crystal; case; functional; remark; migration barrier of the Cl_Ru–V_Ru complex in the [2-1-10] direction [eV]; migration barrier of the Cl_Ru–V_Ru complex in the [01-10] direction [eV]; Cl interstitial/interstitialcy migration energy, [2-1-10] direction [eV]; Cl interstitial/interstitialcy migration energy, [01-10] direction [eV]
Cl diffusion along the coincidence interface of Ru(0001) with Si-terminated 3C-SiC(111); 4:3 coincidence cell, rotation angle 30°, SiC strained by 1.4% and 1.4%; RPBE; "the same calculation in r2SCAN missed its lab check; an idealized interface"; 2.61; 2.61; 1.34; 1.34